First-principles data

| Formula | Symmetry | Case | Method | Remark | Result |
|---|---|---|---|---|---|
| LuNiSi2 | Cmcm | r2SCAN structure, axes a < c < b | LAK + Boltzmann transport with a constant mean free path | the same calculation in r2SCAN missed its lab check; a component's sign depends on the scattering that is assumed | ordinary Hall effect (OHE) coefficient in a weak a-axis magnetic field at 295 K (negative for electrons) 3.73 ×10⁻¹⁰ m³/C; normal Hall coefficient at 295 K (low field along b, negative for n-type conduction) 0.922 ×10⁻¹⁰ m³/C; normal Hall coefficient at 295 K in a weak magnetic field parallel to c (negative for n-type conduction) 0.596 ×10⁻¹⁰ m³/C; ordinary Hall effect (OHE) coefficient averaged over orientations at 295 K (weak field, negative for electrons) 1.75 ×10⁻¹⁰ m³/C |
| Zr5CuSb3 | No. 193 | r2SCAN structure | LAK + Boltzmann transport with a constant relaxation time | the same calculation in r2SCAN missed its lab check on Hall coefficients for a constant mean free path; so anisotropic that a polycrystal's value can lie far from the mean | ordinary Hall effect (OHE) coefficient in a weak a-axis magnetic field at 295 K (negative for electrons) 5.26 ×10⁻¹⁰ m³/C; normal Hall coefficient at 295 K in a weak magnetic field parallel to c (negative for n-type conduction) -17.4 ×10⁻¹⁰ m³/C; ordinary Hall effect (OHE) coefficient averaged over orientations at 295 K (weak field, negative for electrons) -2.30 ×10⁻¹⁰ m³/C |
| AgCdSb | No. 216 | - | r2SCAN + Boltzmann transport with electron-phonon scattering | this method missed its lab check on Hall coefficients for a constant mean free path; without dispersion, so weakly bound layers or chains may lie too far apart | ordinary low-field Hall coefficient R_H at 295 K (negative for electrons) 0.576 ×10⁻¹⁰ m³/C; phonon-limited μ_H(295 K) 1.4 cm2/V·s |
| ZrNiSb | No. 62 | r2SCAN structure, axes b < a < c | r2SCAN + spin-orbit coupling + Boltzmann transport with a constant mean free path | the same calculation in r2SCAN missed its lab check | ordinary Hall effect (OHE) coefficient in a weak a-axis magnetic field at 295 K (negative for electrons) 5.47 ×10⁻¹⁰ m³/C; normal Hall coefficient at 295 K (low field along b, negative for n-type conduction) 3.48 ×10⁻¹⁰ m³/C; normal Hall coefficient at 295 K in a weak magnetic field parallel to c (negative for n-type conduction) 1.83 ×10⁻¹⁰ m³/C; ordinary Hall effect (OHE) coefficient averaged over orientations at 295 K (weak field, negative for electrons) 3.59 ×10⁻¹⁰ m³/C |
| LaGa6 | No. 125 | r2SCAN structure | HSE06 + Boltzmann transport with a constant relaxation time | the same calculation in r2SCAN missed its lab check on Hall coefficients for a constant mean free path; so anisotropic that a polycrystal's value can lie far from the mean | ordinary Hall effect (OHE) coefficient in a weak a-axis magnetic field at 295 K (negative for electrons) -11.3 ×10⁻¹⁰ m³/C; normal Hall coefficient at 295 K in a weak magnetic field parallel to c (negative for n-type conduction) -3.45 ×10⁻¹⁰ m³/C; ordinary Hall effect (OHE) coefficient averaged over orientations at 295 K (weak field, negative for electrons) -8.65 ×10⁻¹⁰ m³/C |
| LaNi4B | No. 191 | r2SCAN structure | HSE06 + Boltzmann transport with a constant mean free path | the same calculation in r2SCAN missed its lab check; so anisotropic that a polycrystal's value can lie far from the mean | ordinary Hall effect (OHE) coefficient in a weak a-axis magnetic field at 295 K (negative for electrons) 2.77 ×10⁻¹⁰ m³/C; normal Hall coefficient at 295 K in a weak magnetic field parallel to c (negative for n-type conduction) 6.70 ×10⁻¹⁰ m³/C; ordinary Hall effect (OHE) coefficient averaged over orientations at 295 K (weak field, negative for electrons) 4.08 ×10⁻¹⁰ m³/C |
| YPt2Sn | No. 194 | r2SCAN structure | HSE06 + Boltzmann transport with a constant relaxation time | the same calculation in r2SCAN missed its lab check on Hall coefficients for a constant mean free path; so anisotropic that a polycrystal's value can lie far from the mean | ordinary Hall effect (OHE) coefficient in a weak a-axis magnetic field at 295 K (negative for electrons) 1.95 ×10⁻¹⁰ m³/C; normal Hall coefficient at 295 K in a weak magnetic field parallel to c (negative for n-type conduction) 5.59 ×10⁻¹⁰ m³/C; ordinary Hall effect (OHE) coefficient averaged over orientations at 295 K (weak field, negative for electrons) 3.16 ×10⁻¹⁰ m³/C |
| TiIrSi | No. 62 | r2SCAN structure, axes b < a < c | LAK + Boltzmann transport with a constant relaxation time | the same calculation in r2SCAN missed its lab check on Hall coefficients for a constant mean free path; a component's sign depends on the scattering that is assumed | ordinary Hall effect (OHE) coefficient in a weak a-axis magnetic field at 295 K (negative for electrons) -1.50 ×10⁻¹⁰ m³/C; normal Hall coefficient at 295 K (low field along b, negative for n-type conduction) -1.67 ×10⁻¹⁰ m³/C; normal Hall coefficient at 295 K in a weak magnetic field parallel to c (negative for n-type conduction) -1.15 ×10⁻¹⁰ m³/C; ordinary Hall effect (OHE) coefficient averaged over orientations at 295 K (weak field, negative for electrons) -1.44 ×10⁻¹⁰ m³/C |
| NbRh | No. 51 | r2SCAN structure, axes b < c < a | r2SCAN + spin-orbit coupling + Boltzmann transport with a constant mean free path | the same calculation in r2SCAN missed its lab check | ordinary Hall effect (OHE) coefficient in a weak a-axis magnetic field at 295 K (negative for electrons) 0.096 ×10⁻¹⁰ m³/C; normal Hall coefficient at 295 K (low field along b, negative for n-type conduction) 2.08 ×10⁻¹⁰ m³/C; normal Hall coefficient at 295 K in a weak magnetic field parallel to c (negative for n-type conduction) 1.02 ×10⁻¹⁰ m³/C; ordinary Hall effect (OHE) coefficient averaged over orientations at 295 K (weak field, negative for electrons) 1.06 ×10⁻¹⁰ m³/C |
| rock-salt NbC | Fm-3m | r2SCAN structure | LAK + Boltzmann transport with a constant relaxation time | the same calculation in r2SCAN missed its lab check on Hall coefficients for a constant mean free path | ordinary low-field Hall coefficient R_H at 295 K (negative for electrons) -0.962 ×10⁻¹⁰ m³/C |
| Hf2Pd | No. 139 | r2SCAN structure | HSE06 + Boltzmann transport with a constant mean free path | the same calculation in r2SCAN missed its lab check | ordinary Hall effect (OHE) coefficient in a weak a-axis magnetic field at 295 K (negative for electrons) 2.59 ×10⁻¹⁰ m³/C; normal Hall coefficient at 295 K in a weak magnetic field parallel to c (negative for n-type conduction) -0.811 ×10⁻¹⁰ m³/C; ordinary Hall effect (OHE) coefficient averaged over orientations at 295 K (weak field, negative for electrons) 1.46 ×10⁻¹⁰ m³/C |
| Heusler Ni2ScAl | - | r2SCAN structure | r2SCAN + Boltzmann transport with a constant relaxation time | this method missed its lab check on Hall coefficients for a constant mean free path | ordinary low-field Hall coefficient R_H at 295 K (negative for electrons) 0.954 ×10⁻¹⁰ m³/C |
| ZrGeTe | No. 129 | r2SCAN structure | LAK + Boltzmann transport with a constant mean free path | the same calculation in r2SCAN missed its lab check; so anisotropic that a polycrystal's value can lie far from the mean | ordinary Hall effect (OHE) coefficient in a weak a-axis magnetic field at 295 K (negative for electrons) -19.6 ×10⁻¹⁰ m³/C; normal Hall coefficient at 295 K in a weak magnetic field parallel to c (negative for n-type conduction) 1.60 ×10⁻¹⁰ m³/C; ordinary Hall effect (OHE) coefficient averaged over orientations at 295 K (weak field, negative for electrons) -12.6 ×10⁻¹⁰ m³/C |
| pentaniobium trisilicide | No. 140 | r2SCAN structure | PBEsol + Boltzmann transport with a constant mean free path | the same calculation in r2SCAN missed its lab check | ordinary Hall effect (OHE) coefficient in a weak a-axis magnetic field at 295 K (negative for electrons) -4.37 ×10⁻¹⁰ m³/C; normal Hall coefficient at 295 K in a weak magnetic field parallel to c (negative for n-type conduction) -5.21 ×10⁻¹⁰ m³/C; ordinary Hall effect (OHE) coefficient averaged over orientations at 295 K (weak field, negative for electrons) -4.65 ×10⁻¹⁰ m³/C |
| Heusler MgNi2In | No. 225 | - | PBEsol + Boltzmann transport with electron-phonon scattering | the same calculation in r2SCAN missed its lab check on Hall coefficients for a constant mean free path; the functionals disagree on the Hall coefficient's sign | ordinary low-field Hall coefficient R_H at 295 K (negative for electrons) -0.233 ×10⁻¹⁰ m³/C; phonon-limited μ_H(295 K) 3.8 cm2/V·s |
| HfCd | No. 129 | - | RPBE + Boltzmann transport with electron-phonon scattering | the same calculation in r2SCAN missed its lab check on Hall coefficients for a constant mean free path | ordinary Hall effect (OHE) coefficient in a weak a-axis magnetic field at 295 K (negative for electrons) 5.64 ×10⁻¹⁰ m³/C; normal Hall coefficient at 295 K in a weak magnetic field parallel to c (negative for n-type conduction) 1.40 ×10⁻¹⁰ m³/C; ordinary Hall effect (OHE) coefficient averaged over orientations at 295 K (weak field, negative for electrons) 4.23 ×10⁻¹⁰ m³/C; Hall mobility μ_H limited by electron-phonon scattering (T = 295 K, from orientationally averaged quantities) 18 cm2/V·s |
| Hf2Be17 | R-3m | r2SCAN structure | r2SCAN + Boltzmann transport with a constant mean free path | this method missed its lab check; the bands' parts of the mean Hall coefficient nearly cancel, so unequal scattering could change even its sign | ordinary Hall effect (OHE) coefficient in a weak a-axis magnetic field at 295 K (negative for electrons) 2.80 ×10⁻¹⁰ m³/C; normal Hall coefficient at 295 K in a weak magnetic field parallel to c (negative for n-type conduction) 2.06 ×10⁻¹⁰ m³/C; ordinary Hall effect (OHE) coefficient averaged over orientations at 295 K (weak field, negative for electrons) 2.55 ×10⁻¹⁰ m³/C |
| WNiP | P-62m | r2SCAN structure | r2SCAN + Boltzmann transport with a constant mean free path | this method missed its lab check | ordinary Hall effect (OHE) coefficient in a weak a-axis magnetic field at 295 K (negative for electrons) -4.77 ×10⁻¹⁰ m³/C; normal Hall coefficient at 295 K in a weak magnetic field parallel to c (negative for n-type conduction) -4.93 ×10⁻¹⁰ m³/C; ordinary Hall effect (OHE) coefficient averaged over orientations at 295 K (weak field, negative for electrons) -4.82 ×10⁻¹⁰ m³/C |
| Cu2As | No. 129 | r2SCAN structure | r2SCAN + spin-orbit coupling + Boltzmann transport with a constant mean free path | the same calculation in r2SCAN missed its lab check | ordinary Hall effect (OHE) coefficient in a weak a-axis magnetic field at 295 K (negative for electrons) 0.393 ×10⁻¹⁰ m³/C; normal Hall coefficient at 295 K in a weak magnetic field parallel to c (negative for n-type conduction) 1.72 ×10⁻¹⁰ m³/C; ordinary Hall effect (OHE) coefficient averaged over orientations at 295 K (weak field, negative for electrons) 0.835 ×10⁻¹⁰ m³/C |
| OsAl | No. 221 | r2SCAN structure | LAK + Boltzmann transport with a constant mean free path | the same calculation in r2SCAN missed its lab check | ordinary low-field Hall coefficient R_H at 295 K (negative for electrons) 1.34 ×10⁻¹⁰ m³/C |
| Sc3NiSi3 | C2/m | r2SCAN structure, axes b < a < c | r2SCAN + Boltzmann transport with a constant mean free path | this method missed its lab check | ordinary Hall effect (OHE) coefficient averaged over orientations at 295 K (weak field, negative for electrons) 3.97 ×10⁻¹⁰ m³/C |
| RhIn3 | No. 136 | r2SCAN structure | r2SCAN + spin-orbit coupling + Boltzmann transport with a constant mean free path | the same calculation in r2SCAN missed its lab check; a component's sign depends on the scattering that is assumed | ordinary Hall effect (OHE) coefficient in a weak a-axis magnetic field at 295 K (negative for electrons) 4.66 ×10⁻¹⁰ m³/C; normal Hall coefficient at 295 K in a weak magnetic field parallel to c (negative for n-type conduction) -19.3 ×10⁻¹⁰ m³/C; ordinary Hall effect (OHE) coefficient averaged over orientations at 295 K (weak field, negative for electrons) -3.35 ×10⁻¹⁰ m³/C |
| ZrBi | Cmcm | r2SCAN structure, axes a < b < c | r2SCAN + spin-orbit coupling + Boltzmann transport with a constant mean free path | the same calculation in r2SCAN missed its lab check | ordinary Hall effect (OHE) coefficient in a weak a-axis magnetic field at 295 K (negative for electrons) 8.15 ×10⁻¹⁰ m³/C; normal Hall coefficient at 295 K (low field along b, negative for n-type conduction) 8.91 ×10⁻¹⁰ m³/C; normal Hall coefficient at 295 K in a weak magnetic field parallel to c (negative for n-type conduction) 8.77 ×10⁻¹⁰ m³/C; ordinary Hall effect (OHE) coefficient averaged over orientations at 295 K (weak field, negative for electrons) 8.61 ×10⁻¹⁰ m³/C |
| La7Rh3 | No. 186 | r2SCAN structure | LAK + Boltzmann transport with a constant mean free path | the same calculation in r2SCAN missed its lab check | ordinary Hall effect (OHE) coefficient in a weak a-axis magnetic field at 295 K (negative for electrons) 2.38 ×10⁻¹⁰ m³/C; normal Hall coefficient at 295 K in a weak magnetic field parallel to c (negative for n-type conduction) -1.41 ×10⁻¹⁰ m³/C; ordinary Hall effect (OHE) coefficient averaged over orientations at 295 K (weak field, negative for electrons) 1.11 ×10⁻¹⁰ m³/C |
| Na2Au | No. 140 | r2SCAN structure | LAK + Boltzmann transport with a constant mean free path | the same calculation in r2SCAN missed its lab check; a component's sign depends on the scattering that is assumed; so anisotropic that a polycrystal's value can lie far from the mean | ordinary Hall effect (OHE) coefficient in a weak a-axis magnetic field at 295 K (negative for electrons) -2.08 ×10⁻¹⁰ m³/C; normal Hall coefficient at 295 K in a weak magnetic field parallel to c (negative for n-type conduction) -1.79 ×10⁻¹⁰ m³/C; ordinary Hall effect (OHE) coefficient averaged over orientations at 295 K (weak field, negative for electrons) -1.98 ×10⁻¹⁰ m³/C |
| 4H hexagonal silver | - | r2SCAN structure | PBEsol + Boltzmann transport with a constant relaxation time | the same calculation in r2SCAN missed its lab check on Hall coefficients for a constant mean free path | ordinary Hall effect (OHE) coefficient in a weak a-axis magnetic field at 295 K (negative for electrons) -0.967 ×10⁻¹⁰ m³/C; normal Hall coefficient at 295 K in a weak magnetic field parallel to c (negative for n-type conduction) -0.718 ×10⁻¹⁰ m³/C; ordinary Hall effect (OHE) coefficient averaged over orientations at 295 K (weak field, negative for electrons) -0.884 ×10⁻¹⁰ m³/C |
| Zr5RuSb3 | No. 193 | r2SCAN structure | PBEsol + Boltzmann transport with a constant relaxation time | the same calculation in r2SCAN missed its lab check on Hall coefficients for a constant mean free path; the mean Hall coefficient's sign depends on the scattering that is assumed | ordinary Hall effect (OHE) coefficient in a weak a-axis magnetic field at 295 K (negative for electrons) 3.88 ×10⁻¹⁰ m³/C; normal Hall coefficient at 295 K in a weak magnetic field parallel to c (negative for n-type conduction) -10.3 ×10⁻¹⁰ m³/C; ordinary Hall effect (OHE) coefficient averaged over orientations at 295 K (weak field, negative for electrons) -0.850 ×10⁻¹⁰ m³/C |
| ReGa3 | No. 136 | r2SCAN structure | r2SCAN + Boltzmann transport with a constant mean free path | this method missed its lab check; the bands' parts of the mean Hall coefficient nearly cancel, so unequal scattering could change even its sign | ordinary Hall effect (OHE) coefficient in a weak a-axis magnetic field at 295 K (negative for electrons) 5.82 ×10⁻¹⁰ m³/C; normal Hall coefficient at 295 K in a weak magnetic field parallel to c (negative for n-type conduction) -21.6 ×10⁻¹⁰ m³/C; ordinary Hall effect (OHE) coefficient averaged over orientations at 295 K (weak field, negative for electrons) -3.31 ×10⁻¹⁰ m³/C |
| Pd5CdP | P4/mmm | r2SCAN structure | LAK + Boltzmann transport with a constant mean free path | the same calculation in r2SCAN missed its lab check; the mean Hall coefficient's sign depends on the scattering that is assumed | ordinary Hall effect (OHE) coefficient in a weak a-axis magnetic field at 295 K (negative for electrons) 3.39 ×10⁻¹⁰ m³/C; normal Hall coefficient at 295 K in a weak magnetic field parallel to c (negative for n-type conduction) 0.270 ×10⁻¹⁰ m³/C; ordinary Hall effect (OHE) coefficient averaged over orientations at 295 K (weak field, negative for electrons) 2.35 ×10⁻¹⁰ m³/C |
| NaGe6As6 | No. 12 | r2SCAN structure, axes b < c < a | HSE06 + Boltzmann transport with a constant mean free path | the same calculation in r2SCAN missed its lab check; a component's sign depends on the scattering that is assumed; so anisotropic that a polycrystal's value can lie far from the mean | ordinary Hall effect (OHE) coefficient averaged over orientations at 295 K (weak field, negative for electrons) -10.7 ×10⁻¹⁰ m³/C |
| CaAl2Ge2 | P-3m1 | r2SCAN structure | LAK + Boltzmann transport with a constant relaxation time | the same calculation in r2SCAN missed its lab check on Hall coefficients for a constant mean free path; its Fermi surface is small, so slight doping could change this greatly; the mean Hall coefficient's sign depends on the scattering that is assumed; so anisotropic that a polycrystal's value can lie far from the mean | ordinary Hall effect (OHE) coefficient in a weak a-axis magnetic field at 295 K (negative for electrons) 386 ×10⁻¹⁰ m³/C; normal Hall coefficient at 295 K in a weak magnetic field parallel to c (negative for n-type conduction) 389 ×10⁻¹⁰ m³/C; ordinary Hall effect (OHE) coefficient averaged over orientations at 295 K (weak field, negative for electrons) 387 ×10⁻¹⁰ m³/C |
| MgCo6Ge6 | No. 191 | r2SCAN structure | PBEsol + Boltzmann transport with a constant relaxation time | the same calculation in r2SCAN missed its lab check on Hall coefficients for a constant mean free path; so anisotropic that a polycrystal's value can lie far from the mean | ordinary Hall effect (OHE) coefficient in a weak a-axis magnetic field at 295 K (negative for electrons) 0.903 ×10⁻¹⁰ m³/C; normal Hall coefficient at 295 K in a weak magnetic field parallel to c (negative for n-type conduction) -12.2 ×10⁻¹⁰ m³/C; ordinary Hall effect (OHE) coefficient averaged over orientations at 295 K (weak field, negative for electrons) -3.46 ×10⁻¹⁰ m³/C |